First-principles data

1. Sn2HfTe4Se2, two-dimensional structure, lattice parameters set to Sn2GeTe4Se2 values: DFT-PBEsol work function Φ 5.09 eV
2. nickel oxide, two-dimensional structure: rSCAN (remark: doubtful) work function Φ 5.03 eV